Calculated properties

Crystal, System, Functional, Remark, Average bond length of surface F bonded to 1 cation [Å], ⟨q_Bader⟩ for surface F coordinated by 1 cation [e], Mean d(M–O_3c) at the surface [Å], Mean Bader charge q_B of μ_3-O at the surface [e], Mean d(M–O_4c) at the surface [Å], Mean Bader charge q_B of μ_4-O at the surface [e]
"substrate-free HfO2 film 5 cation layers thick, cut parallel to the (-111) plane of the monoclinic P21/c crystal", HF uptake: 1 per 44 Å² per face, r2SCAN+rVV10, not checked against measurements, 2.02, -0.77, 2.12, -1.31, 2.17, -1.34